DFT results

- CuHg₂GaTe₃S (P1, #1): hybrid DFT (HSE06) conduction-band effective mass 0.06 m0
- BiInO₃ (Cm, #8): HSEsol computed energy gap 3.63 eV